We ran r2SCAN+rVV10, with faces that a learned potential relaxed and DFT didn't on S3 Ta1 Te1 Tl3 [R3m] and found that its formation energy of a 5 nm nanoparticle from MLIP-relaxed slabs (no DFT relaxation) is -0.617 eV atom⁻¹.